crystal; symmetry; functional; remark; energy of mixing from Y3In2Al3N8 and Y3In2Ga3N8 in the Cm structure [meV/atom]
monoclinic Y3In2AlGa2N8; No. 8; DFT (PBE); doubtful: it includes the strain energy of another functional's geometry; -1.899